Simulation summary

| Formula | Symmetry | System | Method | Remark | Result |
|---|---|---|---|---|---|
| L12 SnPd$_3$ | - | - | GGA-PBEsol | - | modulus of rigidity (Hill average) 67.74 GPa; Hill-averaged Young's modulus 180.5 GPa; stiffness matrix element C11 246.8 GPa; stiffness matrix element C12 146.0 GPa; stiffness matrix element C44 82.57 GPa; Poisson's ratio (Voigt–Reuss–Hill average) 0.333 |
| Ge$_3$Si | P-4m2 | +4.5% uniaxial strain along [001] | GGA-PBEsol | - | modulus of rigidity (Hill average) 51.36 GPa; Hill-averaged Young's modulus 122.8 GPa; stiffness matrix element C11 151.7 GPa; stiffness matrix element C12 15.22 GPa; stiffness matrix element C13 35.90 GPa; stiffness matrix element C33 127.5 GPa |
| Ag$_3$Fe | Pm-3m | - | EAM (force field) | not the ground state | modulus of rigidity (Hill average) 46.62 GPa; Hill-averaged Young's modulus 125.1 GPa; highest zone-center phonon frequency of the computed cell 204.7 cm⁻¹; ΔE$_{mix}$ vs. Fm-3m Ag and Fm-3m Fe -14.67 meV atom⁻¹; Poisson's ratio (Voigt–Reuss–Hill average) 0.342; longitudinal sound velocity v$_l$ (polycrystalline) 4.438 km/s |
| zircon-type yttrium arsenate | I4$_1$/amd | - | GGA-PBEsol | - | modulus of rigidity (Hill average) 56.02 GPa; Hill-averaged Young's modulus 147.7 GPa; stiffness matrix element C11 236.8 GPa; stiffness matrix element C12 43.46 GPa; stiffness matrix element C13 93.00 GPa |